formula & space group & system & theory & distance from the Rh atom to its nearest neighbour, S (charge +1) [Å] & displacement of the Rh atom from the lattice site (charge +1) [Å] & distance from the Rh atom to its nearest neighbour, S (charge 0) [Å] & displacement of the Rh atom from the lattice site (charge 0) [Å] & distance from the Rh atom to its nearest neighbour, S (charge -2) [Å] & displacement of the Rh atom from the lattice site (charge -2) [Å] \\
\hline
galena (PbS) & Fm-3m & Rh on Pb's site & r2SCAN+rVV10 & 2.47 & 0.01 & 2.47 & 0.03 & 2.33 & 1.45 \\